Computed values

* trigonal InBP2 [P3m1]: MACE-MPA-0 (machine-learned potential) G_VRH 23.44 GPa, Young's modulus E in the Hill approximation 63.29 GPa, elastic tensor component C11 84.00 GPa, elastic tensor component C12 40.84 GPa, elastic tensor component C13 69.58 GPa, elastic tensor component C33 181.8 GPa
* hexagonal Ti5Ge3 [P63/mcm], neutral C at an interstitial site (C_i), 32-atom cell, Ti-rich: DFT-PBE (remark: doubtful: it includes the strain energy of another functional's geometry) energy of formation -2.10 eV
* monoclinic ordered Sn0.5Ge0.5 (100) [C2/m], 5.4 Å film: DFT-PBE workfunction 4.12 eV
* BeBr2 [C2/c], Sb substituting for Be, 1 in 10: PBE+D3(BJ) calculated largest eigenvalue gap in the neighborhood of the Fermi level 1.913 eV, calculated E_LUMO − E_HOMO 0.878 eV